{"formula": "clean MgO(100)", "case": "surface Mg atom (bonded to 4 O, and to 2 F of the adsorbate; 0.2 Å above the adsorbate-free surface's top heavy atom) beside reacted CF2 (split into CO (with O from the slab, on Mg) and 2 × F (on Mg)), at a coverage of 0.71/nm²", "xc": "r²SCAN on r²SCAN+rVV10 geometries", "remark": "other products may be lower", "atoms-in-molecules (AIM) charge on Mg in the ground state [e]": 1.69, "final-state Bader charge of Mg, including the core-hole charge [e]": 2.30}